Computed values

[r2SCAN] intermetallic YMn6Ga2Sn4 in P6/mmm, No. 191: theoretical band-gap energy (incl. SOC) = 0.00 eV
[r2SCAN] C2N4NaSc in Pbcn, No. 60: formation enthalpy = -0.84 eV atom⁻¹
[r2SCAN] ScMnNiGe2 in I-4m2: electron occupation of the 4s subshell per germanium atom = 1.4, mean energy of the filled germanium 4s states measured from the Fermi level = -9.68 eV, electron occupation of the 4p subshell per germanium atom = 3.3, mean energy of the filled germanium 4p states measured from the Fermi level = -3.76 eV
[r²SCAN+rVV10] As2La6P3Se in C2/m, No. 12: cell volume per atom = 28.3 Å³/atom
[r2SCAN] Ti4V2Mo5 in P-1: density of states at the Fermi energy = 1.00 per eV per atom
[r2SCAN] MnAuAsO in P4/nmm: largest magnetic moment from the spin density integrated over an atomic sphere = 3.73 Bohr magnetons
[r²SCAN+rVV10] Cs4Au2BiP in Amm2: electron effective mass m_e* along the c direction = 0.36 m_e, effective electron mass in the b direction = 0.54 m_e, electron effective mass along the a axis = 0.59 m_e
[r2SCAN] gallium germanide (Ga6Ge5) in R-3c, No. 167: density of states at the Fermi energy = 0.003 per eV per atom
[r2SCAN] LaNiAuAl5 in Imm2: total DOS at the Fermi energy calculated with SOC = 0.29 per eV per atom
[r²SCAN+rVV10] Ba4Sb2SiSe11 in Cmc21: average partial charge on barium by Bader partitioning = 1.49 e, average partial charge on antimony by Bader partitioning = 0.95 e, average partial charge on silicon by Bader partitioning = 2.22 e, average partial charge on selenium by Bader partitioning = -0.91 e
[r2SCAN] palladium aluminum silicide (Pd5AlSi) in P4/mmm, No. 123: unscreened intraband plasma energy = 5.21 eV, lowest unscreened intraband plasma energy over electric-field directions = 4.98 eV, lowest volume plasmon energy E_p = 16.73 eV, Q_LSP (−ε′/ε″) at 633 nm = 0.07, solar absorptance at zero transmittance = 38 %, fraction of daylight transmitted by a 10-nm-thick film = 17 %
[r²SCAN+rVV10] C10H14Cd2Cl4CuN4O8 in P-1, No. 2: net magnetization = 0.02 μB/atom
[r2SCAN] intermetallic ZrRuAl in Pnma, No. 62: average interband ε₂ between 800 and 2500 nm = 45
[r2SCAN] intermetallic Y3Ni2Cu in P4/mmm, No. 123: formation enthalpy = -0.28 eV atom⁻¹
[r2SCAN] Hf2ZrTiN in P4/mmm: electron occupation of the 5d subshell per hafnium atom = 2.9, mean energy of the filled hafnium 5d states measured from the Fermi level = -1.85 eV, electron occupation of the 4d subshell per zirconium atom = 3.0, mean energy of the filled zirconium 4d states measured from the Fermi level = -1.71 eV, electron occupation of the 3d subshell per titanium atom = 2.7, mean energy of the filled titanium 3d states measured from the Fermi level = -0.90 eV
[r2SCAN] Cl2F4PdRb2 in I4/mmm, No. 139: cell volume per atom = 20.2 Å³/atom